{"formula": "BaPdS2", "sg": "Cmcm", "case": "Sb substituting for S, 1 in 16", "xc": "DFT-HSE06", "calculated largest energy gap near the Fermi level [eV]": 1.127, "calculated HOMO-LUMO gap [eV]": 1.127, "total magnetic moment per cell [μ_B]": 1, "max. atomic spin moment m_s [μ_B]": 0.486}
{"formula": "Na2ThF6", "sg": "P-31m", "case": "neutral Na interstitial, 27-atom cell", "xc": "DFT-r2SCAN", "calculated largest energy gap near the Fermi level [eV]": 7.591, "calculated HOMO-LUMO gap [eV]": 0.000}
{"formula": "Sc₃Co₂Al₄", "sg": "P6̄, No. 174", "xc": "DFT-PBEsol", "density of states within about 0.4 eV of the Fermi energy [states/eV per atom]": 0.595, "spin polarization P close to the Fermi level [%]": -7.00, "max. atomic spin moment m_s [μ_B]": 0.489}
{"formula": "In₃P₂Sb", "sg": "P3m1, No. 156", "case": "neutral antisite P on the Sb sublattice (PSb) (site 1 of 2), 48-atom simulation cell", "xc": "B1WC", "calculated largest energy gap near the Fermi level [eV]": 0.426, "calculated HOMO-LUMO gap [eV]": 0.426}
{"formula": "In3GaP2Sb2", "sg": "R3m", "case": "(11-20) surface, 8.6 Å film", "xc": "PET-MAD-S 1.6 (machine-learned potential)", "surface energy σ [J/m2]": 0.53}
{"formula": "Pt₂PdNi₃(112̄0) slab", "sg": "P3m1, No. 156", "case": "5.3 Å thick", "xc": "WC", "E_vac − E_F [eV]": 4.86}
{"formula": "Nb₄VC₂N₃", "sg": "P3m1, No. 156", "case": "substitutional Fe impurity at the vanadium site (Fe_V), 1-in-4 replacement", "xc": "r²SCAN+rVV10", "substitution energy [eV]": 2.37}
{"formula": "BaCaBiBr(101̄1) slab", "sg": "R3̄m, No. 166", "case": "13.5 Å thick", "xc": "DFT-HSE06", "ionization energy [eV]": 3.95}
{"formula": "V₂AgO₆(100) slab", "sg": "P1̄, No. 2", "case": "10.4 Å thick", "xc": "DFT-HSE06", "remark": "doubtful", "EA [eV]": 6.20}
{"formula": "Sr₂In₃Bi₂", "sg": "C2/m, No. 12", "xc": "N12", "remark": "doubtful: it includes the strain energy of another functional's geometry", "enthalpy of formation [eV/atom]": -0.34}
{"formula": "Ti₆Cu₄In₃Pb₃", "sg": "Amm2, No. 38", "xc": "DFT-HSE06", "calculated VBM–CBM gap [eV]": 0.00}
{"formula": "CdZn7Te8", "sg": "P3m1", "xc": "DFT-HSE06", "calculated largest energy gap near the Fermi level [eV]": 1.927, "calculated HOMO-LUMO gap [eV]": 1.927}
{"formula": "Ti₆N₅(110) slab", "sg": "C2/m, No. 12", "case": "4.3 Å thick", "xc": "HISS", "E_vac − E_F [eV]": 3.26}
{"formula": "CoPtF₆(101̄0) slab", "sg": "R3̄, No. 148", "case": "5.8 Å thick", "xc": "DFT-r2SCAN", "surface energy σ [J/m2]": 0.61}
{"formula": "PtNi3Cu2Al4", "sg": "P3m1", "case": "Cd substituting for Al (next to 3 Al, 2 Ni and 3 Pt), 1 in 16", "xc": "DFT-r2SCAN", "length of lattice vector a [Å]": 4.024, "lattice constant c [Å]": 9.875, "avg. dopant–NN distance (8 neighbors) [Å]": 2.711, "change in cell volume per atom [%]": 1.100}
{"formula": "HfNbTi₂C₄(010) slab", "sg": "Cm, No. 8", "case": "4.7 Å thick", "xc": "DFT-r2SCAN", "mean NN distance [Å]": 2.130, "film thickness measured between the outermost atomic centers [Å]": 3.150, "shortest nearest-neighbor distance [Å]": 2.078}
{"formula": "AgTlI2", "sg": "I4/mcm", "case": "(100) surface, 4.1 Å film", "xc": "sX-LDA", "ionization energy [eV]": 6.33}
{"formula": "Rh₃Al", "sg": "P4/mbm, No. 127", "case": "neutral antisite Al on the Rh sublattice (AlRh) (12-fold site), in the aluminum-rich limit, using a cell of 32 atoms", "xc": "DFT-PBEsol", "defect formation enthalpy ΔH_f [eV]": -1.48}
{"formula": "LiSn₂BiSe₄", "sg": "P2/m, No. 10", "case": "neutral antisite Bi on the Sn sublattice (BiSn) (site 1 of 2), 32-site supercell, all Δμ = 0 relative to the elemental phases", "xc": "DFT-r2SCAN", "defect formation enthalpy ΔH_f [eV]": 0.54}
{"formula": "Hf₂TiCu₄Si₄", "sg": "C2/m, No. 12", "case": "neutral vacant Cu site (VCu), 33-site supercell, all Δμ = 0 relative to the elemental phases", "xc": "DFT-HSE06", "remark": "doubtful: it includes the strain energy of another functional's geometry", "defect formation enthalpy ΔH_f [eV]": 0.56}
{"formula": "In₄GaAs₅", "sg": "I4̄, No. 82", "xc": "DFT-r2SCAN", "length of lattice vector a [Å]": 9.511, "lattice constant c [Å]": 6.021, "mass density [g/cc]": 5.509, "mean NN distance [Å]": 2.552, "shortest nearest-neighbor distance [Å]": 2.470}
{"formula": "Li₂HfCl₆", "sg": "R3̄, No. 148", "case": "two-dimensional crystal, 2-layer", "xc": "vdW-DF2", "EA [eV]": 4.17}
{"formula": "Nb₂PdSi₂(100) slab", "sg": "P4/mbm, No. 127", "case": "15.9 Å thick", "xc": "r²SCAN+SOC", "remark": "doubtful: it includes the strain energy of another functional's geometry", "surface energy σ [J/m2]": 2.47}
{"formula": "La₆Co₂N(010) slab", "sg": "C2/m, No. 12", "case": "3.8 Å thick", "xc": "DFT-r2SCAN", "density of states within about 0.2 eV of the Fermi energy [states/eV per atom]": 1.137}